Calculated properties

InGaZnO4 in P2/m, O_i–H_i center, Ga and Zn ordered in rows, charge 0, spin 1/2, about C1 symmetry, nucleus: O with 1 H at 0.97 Å, 1 Ga at 1.86 Å and 2 Zn at 1.97 to 2.20 Å, part of the defect, 2.23 Å from the atom with the most spin
functional: HSE06
remark: this charge is never the stable one
p-orbital spin population in the atom's PAW sphere: 0.115 electrons

β-Si3N4, Ge_Si center, charge -1, spin 1/2, about Cs symmetry, nucleus: N with 2 Si at 1.65 to 1.69 Å and 1 Ge at 1.92 Å, 1.92 Å from the atom with the most spin, mean of 2 alike
functional: HSE06
remark: this charge is never the stable one
p-orbital spin population in the atom's PAW sphere: 0.092 electrons

quartz (SiO2) in P3_221, Ga_Si–C_Si center, charge 0, spin 1/2, about C1 symmetry, nucleus: O with 2 Si at 1.60 to 1.62 Å, 2.58 Å from the atom with the most spin
functional: HSE06
p-orbital spin population in the atom's PAW sphere: 0.042 electrons

B4 ZnO, Va_O–Va_O center, charge +1, spin 1/2, about C1 symmetry, nucleus: O with 4 Zn at 1.93 to 2.01 Å, 3.22 Å from the atom with the most spin
functional: HSE06
remark: this charge is never the stable one
p-orbital spin population in the atom's PAW sphere: 0.020 electrons

alpha-Al2O3, N_O–N_O center, charge +1, spin 1/2, about C1 symmetry, nucleus: N with 1 N at 1.42 Å and 3 Al at 1.93 to 2.05 Å, part of the defect and with the most spin
functional: HSE06
p-orbital spin population in the atom's PAW sphere: 0.374 electrons

HfO2 in Pca2_1, Va_O center, charge -1, spin 1/2, on the O site with 4 Hf at a mean 2.18 Å, about C1 symmetry, nucleus: O with 3 Hf at 2.02 to 2.17 Å, 5.5 Å from the atom with the most spin
functional: HSE06
remark: the electron may be partly the host's own
p-orbital spin population in the atom's PAW sphere: 0.003 electrons